Computed values

Compound, Space group, Case, Method, Remark, Result
"SiHCl₃* dissociation to SiCl₃* + H* on the Co/Si termination of CoSi(100), Cp-precovered at 1.9 nm⁻²", -, slab area 1.56 × 10⁻¹⁴ cm² per cell, RPBE//rev-vdW-DF2, "the reactant is unbound in this method, so this means little", activation energy from the adsorbed reactant 0.84 eV
a-HfO₂ functionalized with OH at 6.7 groups/nm², -, "O atom (in C4H13HfN2O; bonded to H and Hf; accepting 2 H bonds from O) of the adsorbed product of the step O-Hf(NMe2)3* + H2O → O-Hf(NMe2)2(OH)* + HNMe2 (earlier: Hf(NMe2)4 binds at O-H and loses NMe2 as HNMe2), adsorbed at an areal density of 0.84/nm²", r2SCAN on r2SCAN+rVV10 geometries, "one small patch, and a learned potential made the glass; the product may have lower forms", "ground-state Bader charge of O -1.31 e; net Bader charge of the core-ionized oxygen atom, core-hole charge included -0.88 e; ΔN_Bader of the adsorbate (core-hole state minus ground state, overestimates charge transfer) 0.19"
α-cristobalite SiO₂(101) surface with 4.9 single silanol groups per nm², -, "adsorbed product of the step O-TaCl4* + NH3 → O-TaCl3(NH2)* + HCl (earlier: TaCl5 binds at O-H and loses Cl as HCl), adsorbed at an areal density of 0.61/nm²", r2SCAN on r2SCAN+rVV10 geometries, the product may have lower forms, ΔE_vac relative to the adsorbate-free surface 0.01 eV
"La₂O₃(0001) (hexagonal, hydroxylated, 10.0 OH/nm²)", -, "N atom (in C4H13N2OTi; bonded to 2 C and Ti; one of 2 alike) of the adsorbed product of the step O-Ti(NMe2)3* + H2O → O-Ti(NMe2)2(OH)* + HNMe2 (earlier: Ti(NMe2)4 binds at O-H and loses NMe2 as HNMe2), adsorbed at an areal density of 0.83/nm²", r2SCAN on r2SCAN+rVV10 geometries, "one of several forms of this termination; the surface is metastable, as it has a lower form; the product may have lower forms; a little less sure, as it converged slowly", "net Bader charge of the core-ionized nitrogen atom, core-hole charge included -1.18 e; ΔN_Bader of the adsorbate (core-hole state minus ground state, overestimates charge transfer) 0.21"
aqueous-phase Ge–Ge cleavage reaction of GeH₂(GeH₃)-GeH₃ (a cluster model for Ge) with F⁻, -, "1 further explicit water, etchant at 1 mol/L, an alternative to the lowest path found, direct path with no adduct", ωB97M-V/SMD//B3LYP-D4, "this method missed its lab check; rough, as a constrained structure stands in for a saddle; with so few waters the barrier may be far off; ωB97M-V's barriers for Ge and SiGe are far above those from measured etch rates", "overall free-energy barrier ΔG‡ (25 °C, largest climb from the reactants or any earlier minimum) 123.7 kJ mol⁻¹"
H-terminated Ge(110), -, "reaction Ga(CH3)3(g) + H* → Ga(CH3)2* + CH4(g) (exchange with a surface group; the two bonds swap partners) at a surface Ge atom, slab model with a 1.36 nm² lateral cell", transition-state theory on RPBE//r2SCAN+rVV10, not checked against measurements, "base-10 logarithm of the per-site rate (s⁻¹, per free site) of barrier crossing from the gas at 1 Torr and 300 °C -13.1; base-10 logarithm of the per-site rate (s⁻¹, per free site) of barrier crossing from the gas at 1 Torr and 400 °C -11.1; base-10 logarithm of the per-site rate (s⁻¹, per free site) of barrier crossing from the gas at 1 Torr and 500 °C -9.7"
gas-phase reaction of (acac)Rh(cod) with SiHCl₃ to form Rh(SiCl₃)(cod) and enolic acetylacetone, -, "Hacac: acetylacetone (enol), acac: acetylacetonate, cod: 1,5-cyclooctadiene", transition-state theory with Eckart tunneling on PBE0-D3(BJ)//ωB97X-D3(BJ), not checked against measurements, log10(k∞/cm³ molecule⁻¹ s⁻¹) at 100 °C -23.1; log10(k∞/cm³ molecule⁻¹ s⁻¹) at 200 °C -21.3; log10(k∞/cm³ molecule⁻¹ s⁻¹) at 300 °C -20.2; log10(k∞/cm³ molecule⁻¹ s⁻¹) at 400 °C -19.3
MoN, Pnma, "He migration by the interstitial mechanism, in the slowest direction, along [001]", RPBE + harmonic transition-state theory on rescaled r2SCAN geometries and vibrations, "not checked against measurements; most of the impurity would be trapped at vacancies, so a measured diffusivity would be lower", base-10 logarithm of the diffusivity D (m²/s) at 100 °C -26.3; base-10 logarithm of the diffusivity D (m²/s) at 400 °C -17.2; base-10 logarithm of the diffusivity D (m²/s) at 800 °C -13.0; activation energy for diffusion from the Arrhenius slope at 400 °C 1.50 eV; base-10 logarithm of the Arrhenius prefactor for diffusion in m²/s at 400 °C -6.0
non-crystalline Al₂O₃ layer over a non-crystalline InGa₃Zn₂O₈ underlayer, -, O atom (bonded to 3 Al at 1.77 to 1.87 Å; 2.4 Å from the defect's centre; 5.3 Å into the amorphous Al2O3 from the other interface) at an O vacancy (charge 0; 5.2 Å into the amorphous Al2O3 from the interface) in a stack, r2SCAN ΔSCF on HSE06 geometries, atoms' shifts narrowly missed their lab check; one small model of the interface, ΔEB(O 1s) referenced to the average line position inside the a-Al₂O₃ layer without the defect -0.09 eV
"hydroxylated α-Al2O3(0001), with 15.3 bridging OH per nm²", -, "reaction CoCp(CO)2 → Co(C5H5)(CO)* + CO (neutral ligand's displacement), 1.37 nm² cell", transition-state theory on rev-vdW-DF2//r2SCAN+rVV10, not checked against measurements; a spin crossing wasn't calculated; a structure isn't fully relaxed; its electronic state is in doubt, "log10 k (s⁻¹) for barrier crossing from the adsorbed state, 300 °C -2.3; log10 k (s⁻¹) for barrier crossing from the adsorbed state, 400 °C 0.1"
a shorted capacitor of polar (Pca21) Hf0.5Zr0.5O2 (001) between Ti-ended TiN(111) electrodes, -, "8 cation planes thick, ordered alloy, rock-salt TiN strained to fit the film, abrupt single-domain model, polarization counted from cubic fluorite, with 1 O removed for each outermost cation at its top interface, polarized toward the top interface", TASK on r2SCAN+rVV10 geometries, "the same calculation in HSE06 missed its lab check; a band edge is near the Fermi level in r2SCAN+rVV10, so carriers may spill into the film; electrons in the film probably pin an interface's barrier", Φn (P pointing toward the interface) -0.05 eV
bare β-Ga2O3(010), -, "etch step HBr(g) → Br (on 2 Ga) + H (on 1 O) (HBr splitting its H-Br bond, starting over Ga and O), 1.37 nm² cell", HSE06-D3(BJ)//r2SCAN+rVV10, "the surface is metastable, as it has a lower form", "calculated gap between the highest occupied and lowest unoccupied levels of the thin slab before reaction, including surface states 3.06 eV; position of the slab's highest filled level prior to reaction, with the vacuum level set to zero -7.21 eV; energy of the lowest unoccupied state of the initial slab, referenced to vacuum -4.16 eV; calculated thin-slab band gap including surface states with the products adsorbed 3.07 eV"